CCSD(T)//ωB97X-D3(BJ) predicts that the gas-phase dissociative electron attachment e⁻ + Se(CF3) → Se + CF3⁻ (remark: not checked against measurements) has a thermochemical threshold energy at 0 K of 0.81 eV.